r²SCAN predicts that Sr2TcO4 (space group I4/mmm) (at 300 K) has a third- to second-order force ratio F<sub>3</sub>/F<sub>2</sub> in percent at classical thermal displacements of 15, a 100 × τ<sub>4ph</sub>⁻¹/τ<sub>total</sub>⁻¹ for heat-carrying modes of 14 and a percent of lattice heat conduction due to interband phonon tunneling of 6.

r2SCAN+U gives TbFe₃(BO₃)₄ (space group R32, #155) (remark: 4f levels left out) a calculated E<sub>g</sub> of 2.69 eV.

PBEsol+U predicts that tetragonal Ba<sub>3</sub>VO<sub>5</sub> (space group I4/mcm, no. 140) (remark: has imaginary modes; without LO-TO splitting) has a top zone-centre optical mode of 756 cm^-1.

r²SCAN gives tetragonal SrGaAlS<sub>4</sub> (space group P4/nbm, no. 125) an rms atomic displacement of strontium per Cartesian direction at 0 K of 0.048 Å, an rms atomic displacement of gallium per Cartesian direction at 0 K of 0.044 Å, an rms atomic displacement of aluminum per Cartesian direction at 0 K of 0.052 Å and an rms atomic displacement of sulfur per Cartesian direction at 0 K of 0.053 Å.